Y5Ge4 (Pnma, #62)
functional: revTPSS
density: 5.73 g/cm³
states at Fermi level: 0.53 per eV per atom

Hf3Zn2Ga10Al (C2, #5), no spin
functional: r²SCAN+rVV10
density: 8.69 g/cm³
cohesive energy: 3.88 eV/atom
states at Fermi level: 0.252 per eV per atom

ZnCo3Fe8O16 (P1, #1)
functional: r²SCAN+U
density: 5.27 g/cm³
energy above competing phases: 2 meV/atom

Mg2CdZnO4 (I-42m, #121)
functional: r2SCAN
density: 4.71 g/cm³
energy above competing phases: 99 meV/atom
cohesive energy: 4.28 eV/atom

CaTeF6 (Fm-3m, #225)
functional: r²SCAN+rVV10
density: 2.91 g/cm³
energy above competing phases: 135 meV/atom
cohesive energy: 4.15 eV/atom

BiInSe3 (R3m, #160)
functional: vdW-DF-cx
density: 7.00 g/cm³
energy above competing phases: -6 meV/atom

Sr3Fe2O5 (Immm)
functional: r²SCAN+U
density: 5.18 g/cm³
energy above competing phases: 15 meV/atom

Gd2Tl3Sn3 (Pmmm, #47)
functional: r2SCAN
density: 10.04 g/cm³
energy above competing phases: 51 meV/atom
cohesive energy: 3.39 eV/atom
states at Fermi level: 0.51 per eV per atom

SrYAgS3 (C2/m, #12)
functional: r2SCAN
density: 4.52 g/cm³
energy above competing phases: 4 meV/atom
cohesive energy: 4.82 eV/atom

Dy10Sn3Sb3 (P-62m, #189)
functional: r²SCAN+rVV10
density: 8.90 g/cm³
energy above competing phases: -4 meV/atom
states at Fermi level: 0.65 per eV per atom

Dy3Ag4Sn4 (Immm)
functional: r2SCAN
density: 9.13 g/cm³
energy above competing phases: 9 meV/atom
states at Fermi level: 0.21 per eV per atom

Rb2AgTaS4 (Fddd, #70)
functional: r2SCAN
density: 4.03 g/cm³
energy above competing phases: -8 meV/atom
cohesive energy: 4.25 eV/atom

AgAsO3 (P-1, #2)
functional: r2SCAN
density: 5.26 g/cm³
energy above competing phases: 48 meV/atom
cohesive energy: 3.76 eV/atom

YTiSi (P4/nmm, #129)
functional: optB86b-vdW
density: 4.50 g/cm³
states at Fermi level: 1.03 per eV per atom

NbIr (P4/mmm, #123)
functional: r²SCAN+rVV10
density: 15.07 g/cm³
energy above competing phases: -3 meV/atom
cohesive energy: 7.77 eV/atom
states at Fermi level: 0.74 per eV per atom
experimental value: density = 15.2 g/cm³ (L1_0)

Ba3Ti2O7 (Fmm2, #42)
functional: r2SCAN
density: 5.95 g/cm³
energy above competing phases: 6 meV/atom
cohesive energy: 6.27 eV/atom

Zr2Co2Al (Immm, #71)
functional: r2SCAN
density: 6.84 g/cm³
energy above competing phases: 68 meV/atom
cohesive energy: 5.26 eV/atom
states at Fermi level: 0.62 per eV per atom

NiCuAl (P3m1, #156)
functional: r2SCAN
density: 7.06 g/cm³
energy above competing phases: 63 meV/atom
cohesive energy: 4.43 eV/atom
states at Fermi level: 0.43 per eV per atom

GdB (Cmcm, #63)
functional: r²SCAN+rVV10
density: 7.42 g/cm³
energy above competing phases: 12 meV/atom
cohesive energy: 5.73 eV/atom
states at Fermi level: 0.45 per eV per atom

Sc32MgSb31 (Im-3m)
functional: r2SCAN
density: 5.73 g/cm³
energy above competing phases: 409 meV/atom
cohesive energy: 3.96 eV/atom
states at Fermi level: 0.99 per eV per atom

CdI2-type PdTe2
functional: rev-vdW-DF2
density: 8.10 g/cm³
energy above competing phases: -48 meV/atom
states at Fermi level: 0.50 per eV per atom
experimental value: density = 8.33 g/cm³ (Cd(OH)2 (C6) type, single crystal, pycnometry)

Cs12Pb11ZnBr24Cl12 (C2/m, #12), no spin
functional: HSEsol
density: 4.89 g/cm³

NiCu2Zn (P4/mmm, #123)
functional: r2SCAN
density: 9.07 g/cm³
energy above competing phases: 5 meV/atom
cohesive energy: 3.59 eV/atom
states at Fermi level: 0.25 per eV per atom

MnAl3 (I4/mmm, #139), no spin
functional: r2SCAN
density: 4.16 g/cm³
cohesive energy: 3.52 eV/atom
states at Fermi level: 1.255 per eV per atom
experimental value: MnAl3 (phase not stated): density = 3.896 g/cm³ (X-ray)

Mn2Ni (I4/mmm, #139)
functional: r2SCAN
density: 7.13 g/cm³
energy above competing phases: 4 meV/atom
cohesive energy: 3.90 eV/atom
states at Fermi level: 0.72 per eV per atom

V2AlN (P63/mmc, #194), no spin
functional: r²SCAN+rVV10
density: 5.18 g/cm³
cohesive energy: 5.52 eV/atom
states at Fermi level: 0.565 per eV per atom

Hf2Nb2C3 (C2/m, #12)
functional: r2SCAN
density: 10.22 g/cm³
energy above competing phases: 19 meV/atom
cohesive energy: 7.79 eV/atom
states at Fermi level: 0.30 per eV per atom

KLi3Al4Se6 (C2/m, #12)
functional: r²SCAN+rVV10
density: 3.35 g/cm³
energy above competing phases: 63 meV/atom
cohesive energy: 3.76 eV/atom

HfZr3N2 (P-3m1, #164), no spin
functional: r2SCAN
density: 8.22 g/cm³
cohesive energy: 6.85 eV/atom
states at Fermi level: 0.886 per eV per atom

Sr2GaMoO6 (I4/m, #87)
functional: r²SCAN+U
density: 5.99 g/cm³
energy above competing phases: 17 meV/atom

CuCd2GaTe4 (I-42m)
functional: r2SCAN
density: 5.80 g/cm³
energy above competing phases: 25 meV/atom
cohesive energy: 2.68 eV/atom

CeCoAl4 (Pmma, #51)
functional: r2SCAN
density: 4.85 g/cm³
energy above competing phases: 5 meV/atom
cohesive energy: 4.33 eV/atom
states at Fermi level: 0.35 per eV per atom